Simulation summary

formula & space group & case & theory & P-wave modulus M at small strain [GPa] \\
\hline
RuSi & Pm-3m & in uniaxial strain normal to (100), lateral lattice held & DFT-r2SCAN & 543 \\